[harmonic transition-state theory on rev-vdW-DF2] the reaction AlO* → Al* + O* on Mo(111) (remark: this method missed its lab check on barriers; the barrier may be too low, as DFT didn't follow the whole path): log10 of the forward rate constant in s⁻¹ (200 °C) = 5.3, log10 of the forward rate constant in s⁻¹ (300 °C) = 6.6, log10 of the forward rate constant in s⁻¹ (400 °C) = 7.6, log10 of the backward rate constant in s⁻¹ (300 °C, per site at unit coverages) = 6.9
[PBE0-D3(BJ)/SMD//B3LYP-D4] aqueous-phase oxidation of SiH(SiH₃)₂-GeH₃ (a model cluster for SiGe) with H₂O₂ at the Si-Ge bond, reactants plus 3 explicit H2O, etchant conc. 1 M, multistep oxidative route (remark: this method missed its lab check): Gibbs energy of the reactant complex relative to the separated reactants (25 °C) = 31.1 kJ/mol, Gibbs energy of the intermediate relative to the separated reactants (adduct, 25 °C) = 102.3 kJ/mol, Gibbs energy of the second transition state relative to the separated reactants (Ge-O forms, Si-Ge breaks, O-O breaks and 2 H transfers, 25 °C) = 122.9 kJ/mol, Gibbs energy of the product complex relative to the separated reactants (25 °C) = -362.2 kJ/mol
[PBE0-D3(BJ)] gas-phase reaction SiMe3Et → SiHMe3 + C2H4 (remark: not checked against measurements): activation enthalpy at 298 K (one step) = 370.1 kJ/mol, activation entropy at 298 K and 1 bar (one step) = -8 J/(mol K)
[HSE06 on r2SCAN geometries] CdS [P6₃mc, #186], slip by 1/3[-12-10] on (10-10), slip between atomic layers separated by 2.40 Å (remark: not checked against measurements): unstable stacking fault energy (relaxed only along the normal) = 612 mJ/m²
[LC-ωPBE] threefold-coordinated Si atom (O_3≡Si•) near the interface of SiO₂ on Si(001) (model 2), 2.6 Å into the amorphous SiO2 from interface 1, total charge 0, reaction: Si• + H2 → Si-H + H (remark: one path at one site in one model; the same calculation in HSE06 missed its lab check): energy of the transition state relative to the neutral dangling bond alone and H2 in the gas = 0.76 eV, reaction energy from separated reactants to separated products = 0.23 eV
[r2SCAN-D4//ωB97X-D3(BJ)] gaseous VH2, name: vanadium dihydride (remark: not checked against measurements): vertical ionization energy = 8.24 eV, adiabatic ionization energy (the cation is rearranged) = 6.94 eV, vertical electron affinity = 0.82 eV, adiabatic electron affinity = 0.76 eV, anion vertical detachment energy = 1.32 eV
[PBE0-D3(BJ)//ωB97X-D3(BJ)] the gas-phase ion-pair formation e⁻ + SnCl3(OiPr) → SnCl2(OiPr)⁺ + Cl⁻ + e⁻ (remark: not checked against measurements): thermochemical threshold energy at 0 K = 8.08 eV
[B3LYP-D4/C-PCM with 12 explicit outer waters] [Mn(O₂)(H₂O)₄]+ in water, octahedral, quintet, ligand bound by 2 O; ligand, in any protonation state: peroxide (remark: spin-contaminated): mean bond length from Mn to the ligand's O = 1.885 Å, mean bond length from Mn to water = 2.161 Å, number of hydrogen bonds donated to the outer waters = 7, number of hydrogen bonds accepted from the outer waters = 3
[PBE0-D3(BJ)] gaseous TeEtCl: dipole moment = 2.55 D, HOMO energy = -6.16 eV, computed HOMO-LUMO gap = 3.99 eV, zero-point energy = 174.4 kJ/mol, standard entropy at 298 K = 346 J/(mol K), harmonic wavenumber of the strongest infrared band = 1228 cm-1
[r2SCAN+rVV10] bare Ru(10-10), etch step NF3(g) → F (on 1 Ru) + NF2 (on 1 Ru) (NF3 breaking its N-F bond), 0.92 nm² cell (remark: not checked against measurements; r2SCAN+rVV10's magnetism here may be an artefact): reaction energy (from the separated reactants to the product) = -3.21 eV
[HSE06] zinc-blende Si₀.₅Ge₀.₅, fluorine in an interstitial position complexed with oxygen in an interstitial position (Fᵢ–Oᵢ), alloy with ordered site occupancies, energetically preferred defect structure taken separately for each charge (remark: not checked against measurements): relaxation volume (charge -1, Fermi level at the valence band top) = 15.5 Å³, relaxation volume (charge -1, Fermi level at the conduction band bottom) = 18.2 Å³, slope of the formation energy with tensile biaxial strain in the (001) plane (charge -1, Fermi level at the valence band top, minimum over orientations) = -114 meV/%, slope of the formation energy with tensile biaxial strain in the (001) plane (charge -1, Fermi level at the valence band top, maximum over orientations) = -102 meV/%, slope of the formation energy with tensile strain under uniaxial stress along [110] (charge -1, Fermi level at the valence band top, minimum over orientations) = -102 meV/%, slope of the formation energy with tensile strain under uniaxial stress along [110] (charge -1, Fermi level at the valence band top, maximum over orientations) = 3 meV/%
[CCSD(T)//ωB97X-D3(BJ)] gas-phase dissociation BH3(py) → BH3 + pyridine, py: pyridine (remark: not checked against measurements): bond dissociation energy at 0 K = 1.36 eV
[HSE06 on r2SCAN+rVV10 geometries] polar orthorhombic Pca21 phase of ZrO₂ in which lanthanum replaces 6.25% of the cations, filling consecutive cation planes normal to c one at a time, and 1.56% of the oxygen atoms are removed for charge balance, zero stress, Zr₃₀La₂O₆₃ supercell, homogeneous switching with the polar and spacer layers exchanging roles: computed band gap (at the transition state) = 5.06 eV
[LDA] polar orthorhombic Pca21 phase of HfO₂ in which aluminum replaces 12.5% of the cations, filling consecutive cation planes normal to c one at a time, and 3.12% of the oxygen atoms are removed for charge balance, stress-free Hf₂₈Al₄O₆₂ supercell, uniform polarization switching through the Pbcm phase, oxygen passing through the cation planes (remark: the same calculation in r2SCAN+rVV10 missed its lab check; real films switch at far lower fields): intrinsic coercive field from the path's steepest slope (forward) = 13.4 MV/cm, intrinsic coercive field from the path's steepest slope (backward) = 13.4 MV/cm
[PBEsol on rescaled r2SCAN geometries (VASP)] GaAs [F4̄3m, #216], Ti on Ga's site at the antiphase boundary on (110), after in-plane sliding from the ideal configuration, defect charge +1, with respect to the same defect in the bulk (remark: not checked against measurements): site energy (0.9 Å from the fault's middle, beside 1 Ga and 3 As) = 0.629 eV, site energy (3.0 Å from the fault's middle, beside 4 As) = -0.030 eV
[r2SCAN+rVV10] H2O2 adsorbed on amorphous HfO2 with 6.7 OH per nm², coverage 0.84 per nm², intact (remark: one small patch, and a learned potential made the glass): net Bader charge on the adsorbate = -0.06 e, vacuum level shift on adsorption = 0.10 eV